Simulation summary

[DFT-PBEsol] Ni7Ru in Fm-3m: mass density = 9.822 g/cm3, mean distance to the closest neighbouring atom = 2.483 Å, unit cell dimension a = 7.022 Å, average distance from the Ru site to its 12 nearest neighbors = 2.483 Å